Simulation summary

[r2SCAN+D3(BJ)] SnSc2N(11-20) surface in R-3m, 8.2 Å film: specific surface energy = 1.76 J m-2
[TM] SnPt2MgSr(100) surface in I-4m2, 6.5 Å film (remark: doubtful: it includes the strain energy of another functional's geometry): specific surface energy = 1.15 J m-2